Calculated properties

At the PBEsol (partly with r2SCAN force constants) + T-matrix level, the Zn interstitial in diamond cubic Si (charge-neutral) (remark: not checked against measurements; from a small supercell, whose images affect the defect strongly) shows a phonon-scattering resonance frequency f_res of 2.5 THz.
At the harmonic transition-state theory on r2SCAN+rVV10//rev-vdW-DF2 level, cyclo[C(CH2CH3)(SiH3)CHCHCHCH]* → cyclo[C(CH2CH3)(SiH2)CHCHCHCH]* + H* on Ni-terminated δ-Ni2Si(100) (axes b < a < c) (remark: the same calculation in rev-vdW-DF2 missed its lab check on barriers; it probably has a faster way to split) shows a log10 of the rate constant of the forward reaction in s⁻¹ at 200 °C of 13.0, a log10 of the rate constant of the forward reaction in s⁻¹ at 300 °C of 13.1, a log10 of the rate constant of the forward reaction in s⁻¹ at 400 °C of 13.1, a log₁₀(k_−1/s⁻¹), reverse step, per site with θ = 1 for each reacting adsorbate, T = 300 °C of 10.7 and a log10 of the reactive sticking coefficient at 300 °C of 0.0.